At the r2SCAN level, intermetallic YPt4GaAl2 (R-3m) shows a reflectivity at 450 nm of 55 %, a reflectivity at 550 nm of 66 %, a reflectivity at 633 nm of 67 % and a reflectivity at 650 nm of 67 %. At the r2SCAN level, BaCaAu4 (P6/mmm) shows a reflectivity at 450 nm of 42 %, a reflectivity at 550 nm of 51 %, a reflectivity at 633 nm of 46 % and a reflectivity at 650 nm of 46 %. According to r2SCAN, intermetallic Zr2Cu (I4/mcm) has a reflectivity at 450 nm of 53 %, a reflectivity at 550 nm of 59 %, a reflectivity at 633 nm of 65 % and a reflectivity at 650 nm of 66 %. At the r2SCAN level, La2Pt9Al (Cmmm) shows a reflectivity at 450 nm of 57 %, a reflectivity at 550 nm of 62 %, a reflectivity at 633 nm of 63 % and a reflectivity at 650 nm of 63 %.